Calculated properties

second intermediate in the aqueous cleavage of the Si-Si bond of Si(OH)F-Si on an edge of a ten-atom cage cut from silicon and capped with H, as on a (100) face (a cluster model of silicon) by HF2⁻ with NH4⁺, 3 further explicit waters, etchant at 1 mol/L, its parts already together, associative path; at this point: with the bond broken and a new group on the center by ωB97M-V/SMD//B3LYP-D4 => intrinsic atomic orbital charge on the central Si 1.64 e, intrinsic atomic orbital charge on the leaving Si -0.41 e
third transition state in the aqueous cleavage of the Si-Si bond of SiH(SiH3)F-SiH3 (a cluster model of silicon) by water (helped by H3PO4), 3 further explicit waters, etchant at 1 mol/L, associative path; at this point: 3 H transfers by ωB97M-V/SMD//B3LYP-D4 => intrinsic atomic orbital charge on the central Si 1.27 e, intrinsic atomic orbital charge on the leaving Si -0.10 e
the third transition state in the aqueous cleavage of the Si-Ge bond of Si(OH)2F-GeH3 (a cluster model of SiGe) by F⁻, 3 further explicit waters, etchant at 1 mol/L, associative path; at this point: H transfer by ωB97M-V/SMD//B3LYP-D4 => intrinsic atomic orbital charge on the central Si 2.02 e, intrinsic atomic orbital charge on the leaving Ge -0.14 e
third transition state in the aqueous cleavage of the Si-Si bond of SiH(OSiH3)(SiH3)-SiH3 (a cluster model of silicon's native oxide) by NH2O⁻, 3 further explicit waters, etchant at 1 mol/L, associative path; at this point: H transfer by ωB97M-V/SMD//B3LYP-D4 => intrinsic atomic orbital charge on the central Si 1.22 e, intrinsic atomic orbital charge on the leaving Si 0.04 e
the second intermediate in the aqueous cleavage of the Si-Si bond of Si(OH)2-Si on an edge of a ten-atom cage cut from silicon and capped with H, as on a (100) face (a cluster model of silicon) by water (helped by NH3), 3 further explicit waters, etchant at 1 mol/L, associative path; at this point: with the bond broken and a new group on the center by ωB97M-V/SMD//B3LYP-D4 => intrinsic atomic orbital charge on the central Si 1.54 e, intrinsic atomic orbital charge on the leaving Si -0.42 e